Computed values

[r2SCAN meta-GGA] Cu2ZnSiSSe3 in Cc: mean electron effective mass = 0.16 m_e
[r2SCAN meta-GGA] Na₂LiSbS₄ in I4̄, using the Na₂LiSbSe₄ cell parameters (remark: doubtful: it relaxed to a cell whose proportions differ from the given one's by over 8%): mean electron effective mass = 0.50 m_e
[DFT (PBEsol)] H₄MnO₂Cl₂ in C2/m, uniaxial ε_[001] = +3%, ε⊥ = 0 (remark: not the ground state; doubtful): mean electron effective mass = 2.44 m_e
[r2SCAN meta-GGA] Li2PbGeS3Se in Cm: mean electron effective mass = 0.40 m_e